Compound & Symmetry & Case & Functional & Result \\
\hline
Sr$_2$NI (strontium nitride iodide) & #166 & - & r²SCAN+rVV10 and r²SCAN & most intense Raman peak 194 cm-1; percentage of the total Raman spectral area in the strongest line 97; Raman scattering efficiency S of the strongest mode 620 ×10⁻⁹ per cm per sr; sum of the scattering efficiencies of all Raman lines 640 ×10⁻⁹ per cm per sr; mean ε$_∞$ 5.04 \\
BeN$_4$Si$_2$Zn & #82 & electron carriers & r²SCAN+SOC & maximum PF/τ at 300 K with a Seebeck coefficient of at least 100 μV/K in magnitude 3.0 ×10¹⁰ W/(m K² s); maximum PF/τ at 600 K with a Seebeck coefficient of at least 100 μV/K in magnitude 8.3 ×10¹⁰ W/(m K² s); maximum PF/τ at 900 K with a Seebeck coefficient of at least 100 μV/K in magnitude 24 ×10¹⁰ W/(m K² s) \\